First-principles data

| compound | space group | case | method | remark | result |
|---|---|---|---|---|---|
| Hf2TiTe6 | P-3m1 | +2% biaxial strain in the (0001) plane | optB88-vdW | - | N(E) within ~0.2 eV of EF 0.387 states/eV per atom |
| ScCu4Au | F-43m | - | DFT (r2SCAN) | without LO-TO splitting | highest Γ-point phonon frequency 324 1/cm |
| CdRh2In | #225 | - | DFT (PBEsol) | - | enthalpy of formation -0.31 eV/atom |
| V2AlC MAX phase | P63/mmc | -1% biaxial strain in the (10-10) plane | r2SCAN+D3(BJ)-ATM | - | volume 11.5 Å^3/atom |
| TiPdCu2 | #59 | - | DFT-LDA | - | N(E) within ~0.2 eV of EF 0.642 states/eV per atom |
| Ti2Rh | #139 | under biaxial strain of -0.5% in the (100) plane | DFT-LDA | - | N(E) within ~0.2 eV of EF 0.510 states/eV per atom; average vF 3.900 10⁵ m/s |
| D019 WCo3 | - | - | DFT (r2SCAN) | - | minimum optical phonon frequency ω_min at the Γ point (imaginary modes negative) 98.31 1/cm |
| TiMoSi2C4 | #156 | - | optB88-vdW | - | volume 11.8 Å^3/atom |